{"compound": "InAl3N4", "space_group": "Cm", "system": "Sn substitutional on In, chemical potential limit: equilibrium with host decomposition phases", "method": "r²SCAN with HSE06 band edges", "remark": "further charges may be stable", "formation energy (E_F = E_g/2) [eV]": -0.12}
{"compound": "Cd3ZnTe4", "space_group": "I-42m", "system": "missing Cd atom, under growth conditions most conducive to the defect, on the 2a site at (0, 0, 0)", "method": "r²SCAN+rVV10 with HSE06 band edges", "defect formation energy of the +3 charge state for E_F at the valence band edge [eV]": 1.98, "defect formation energy of the +2 charge state for E_F at the valence band edge [eV]": 1.67, "defect formation energy of the +1 charge state for E_F at the valence band edge [eV]": 2.09, "defect formation energy of the 0 charge state for E_F at the valence band edge [eV]": 1.98, "defect formation energy of the -1 charge state for E_F at the valence band edge [eV]": 2.25, "defect formation energy of the -2 charge state for E_F at the valence band edge [eV]": 2.67}
{"compound": "Sr2CoOsO6", "space_group": "I4/m", "method": "r2SCAN meta-GGA", "V/N [Å3/atom]": 12.1}
{"compound": "TaSe2", "space_group": "Fmm2", "method": "HSE06 hybrid DFT", "calculated single-layer band gap [eV]": 0.66}